First-principles data

[r2SCAN] orthorhombic Ti6MoCo5 (Immm): magnetic moment per atom = 0.25 μB per atom
[r2SCAN] monoclinic Y2O2(O2) (C2/m): magnetic moment per atom = 0.00 μB per atom